Calculated properties

| compound | space group | case | functional | remark | result |
|---|---|---|---|---|---|
| GaAs | - | (110) film, about 8 Å thick | DFT (PBE) | - | conduction band minimum below the vacuum level 3.89 eV |
| Sn3PtSe8 | P-3m1 | - | r²SCAN+rVV10 | doubtful: two programs disagree under rev-vdW-DF2 | c lattice constant 24.06 Å |
| GaAl2F9 | P-3m1 | - | SevenNet-0 (machine-learned potential) | - | mean atomic volume 12.7 Å³/atom |
| chalcopyrite lithium gallium selenide | - | - | vdW-DF2 | - | average electron effective mass 0.24 mₑ |